First-principles data

The (10-10) surface of RuCo in P-3m1 (9.2 Å film) was studied in PBEsol, where its magnetization M equals 0.81 Bohr magnetons per atom.
The (1 1 0) surface of Fe2CoNi in P4/mmm (8.2 Å film) was studied in PBE, where its magnetization M equals 2.00 Bohr magnetons per atom.
FeNiB in Ima2 was studied in vdW-DF-cx, where its magnetization M equals 0.70 Bohr magnetons per atom.
The (001) surface of CoS2 in Pa-3 (5.4 Å film) was studied in PBE, where its magnetization M equals 0.33 Bohr magnetons per atom.
TiNbCoRu in Imma was studied in r²SCAN, where its magnetization M equals 0.44 Bohr magnetons per atom.
Within AM05, CoGe2 in P-3m1 is found to have a magnetization M of 0.00 Bohr magnetons per atom.
Within rev-vdW-DF2, a sheet of CrPt3Se8 in P2/m (2 layers) is found to have a magnetization M of 0.23 Bohr magnetons per atom.
Within PBE, the (10-11) surface of Fe2Ni in P-3m1 (9.9 Å film) is found to have a magnetization M of 1.98 Bohr magnetons per atom.